Compound, Case, Method, Remark, Isotropic ²⁹Si hyperfine coupling a [MHz], Axial ²⁹Si hyperfine coupling b (A∥ = a + 2b) [MHz]
4H-SiC, "(Ti_Si + C_i) complex, 4H polytype, charge -1, spin 1/2, on the quasi-cubic site of Si, about Cs symmetry, nucleus: Si with 4 C at 1.85 to 1.90 Å, 2.89 Å from the atom with the most spin, mean of 2 alike", r²SCAN on HSE06 geometries, the isotropic part lacks core polarization, -22.2, -0.72